Calculated properties

a Pt(111) [Fm-3m]/Ca2Si(001) [Pnma] stack was studied in r2SCAN+rVV10 (remark: this method failed a lab check: work of separation), where its work of separation equals 3.33 J m-2.